Within GGA-PBEsol, tetragonal Pr2Pt2In (P4/mbm, no. 127) is found to have an a-axis length of 7.705 Å, a unit-cell parameter c of 3.755 Å, a mass per unit volume of 11.72 g/cm3, a mean nearest-neighbour distance of 2.883 Å and a shortest nearest-neighbor distance of 2.851 Å.
palmierite-type Sr3V2O8 was studied in MS0 (remark: doubtful: it includes the strain energy of another functional's geometry), where its E_form equals -3.04 eV atom⁻¹.
Within WC, the (010) surface of Sr2HfBiO6 (P21/c) (11.9 Å film) is found to have an ionisation energy of 5.13 eV.
Within DFT-LDA, CrIrAl2 (Fm-3m) is found to have a theoretical energy band gap of 0.00 eV.
Within rVV10, MgV2Cl6 (C2/m) (remark: not the ground state) is found to have a theoretical widest gap in the density of states around E_F of 1.387 eV and a theoretical ε(lowest unoccupied) − ε(highest occupied) of 1.387 eV.
tetragonal FePt2Au (P4/mmm, no. 123) was studied in r²SCAN+SOC, where its average DOS within approximately ±0.2 eV of the Fermi level equals 0.616 states/eV per atom, its maximum site-projected spin moment equals 3.275 Bohr magnetons and its largest absolute orbital contribution to an atom's magnetic moment equals 0.058 Bohr magnetons.
Within r2SCAN meta-GGA, the (11-20) face of hexagonal Sc3O (P6322, no. 182) (13.9 Å film) is found to have an average DOS within approximately ±0.2 eV of the Fermi level of 1.165 states/eV per atom.
Within r²SCAN+SOC, Ag substituting for Au in SrCaAuSi3 (Fmmm) (1 in 4) is found to have an average DOS within approximately ±0.4 eV of the Fermi level of 0.192 states/eV per atom.
BaPdSn (P213) was studied in BEEF-vdW, where its theoretical energy band gap equals 0.00 eV.
Nickel replacing cobalt in tetragonal CoPt9Pd2 (P4/mmm, no. 123) (1 in 4) was studied in r2SCAN meta-GGA (remark: not the ground state; doubtful), where its total spin magnetic moment of the cell equals 15.76 Bohr magnetons.
Within PBEsol+DMFT, the (110) surface of TiTaNbRh (F-43m) (4.5 Å film) is found to have a largest persistent d-electron local moment in the paramagnet of 0.145 Bohr magnetons, a maximum equal-time d-shell moment of 1.782 Bohr magnetons and an effective mass enhancement of 1.113.
Within TPSS, the (1 1 0) face of tetragonal Pb3SnSe3Te (P4mm, no. 99) (15.7 Å film) (remark: doubtful: it includes the strain energy of another functional's geometry) is found to have a surface formation energy of 0.19 J m⁻².